With PBEsol, we obtain for triclinic RbGaGeBr5Cl in P1 a density of 3.608 g/cm³, a mean distance to the nearest neighbour of 2.596 Å, a lattice constant a of 6.822 Å, a lattice constant b of 6.844 Å, a lattice constant c of 7.486 Å and a mean distance from Br to its 2 nearest neighbours of 2.659 Å.